DFT (PBEsol) predicts that AuGeAs2 (C2/m) (+1% (100) biaxial strain) has a lowest ω_opt(Γ) (< 0 if imaginary) of 52.25 cm⁻¹. SCAN+rVV10 gives Pt2ZrS5Se (Cm) a mean atomic volume of 21.5 Å³ per atom. DD-RSH-CAM gives MgZn3Se3Te (P3m1) a computed electronic band gap of 2.06 eV. DFT-LDA gives AlIn2AgF6 (Fm-3m) a me* of 0.48 m₀. mTASK predicts that Ga5AlN6 (Cmmm) (remark: doubtful) has a harmonic average of the effective mass of holes over crystal directions of 0.602 m₀. MACE-MPA-0 (machine-learned potential) gives CaLaPdAg (F-43m) (remark: without LO-TO splitting) a highest phonon wavenumber at q = 0 (without LO–TO splitting) of 149 cm⁻¹. DFT (PBEsol) gives WV4Hf (F-43m) a lowest ω_opt(Γ) (< 0 if imaginary) of 145.4 cm⁻¹ and an average distance an electron travels between collisions at 300 K of 1.695 nm. HSE06 hybrid DFT predicts that Cu3Co6NbTa2 (Immm) has a mean atomic volume of 12.1 Å³ per atom. HSE06 hybrid DFT predicts that SnCu2MgS4 (P-42m) (remark: doubtful: it includes the strain energy of another functional's geometry) has a formation energy from the elements of -0.71 eV/atom. PET-MAD-S 1.6 (machine-learned potential) predicts that Rb2InBiBr4Cl2 (P1) has a mean atomic volume of 37.9 Å³ per atom. DFT-LDA gives Mg2Sc6O (Fm-3m) a lowest ω_opt(Γ) (< 0 if imaginary) of 58.08 cm⁻¹. PBEsol+D3 gives In3ZnAsS4 (P1) a harmonic average of the effective mass of holes over crystal directions of 0.349 m₀. optB86b-vdW predicts that ZnIr3W2 (P4/mmm) has a mean atomic volume of 14.7 Å³ per atom. DFT (PBEsol) gives SnGe5Si2 (P3m1) (remark: without LO-TO splitting) a highest phonon wavenumber at q = 0 (without LO–TO splitting) of 456 cm⁻¹. PET-OMat-S (machine-learned potential) gives ordered LaTa0.5Nb1.5Au2 (C222) (remark: without LO-TO splitting) a highest phonon wavenumber at q = 0 (without LO–TO splitting) of 189 cm⁻¹. MACE-MPA-0 (machine-learned potential) gives InTlNa2Cl4 (P2/m) a G_VRH of 8.75 GPa, a modulus of elasticity (Hill average) of 22.84 GPa, a ν (Hill average) of 0.305, a longitudinal wave velocity of the polycrystalline aggregate of 2.914 km/s, a transverse acoustic velocity vT in polycrystalline form of 1.544 km/s and an elastic-constant Debye temperature TD of 167.9 K.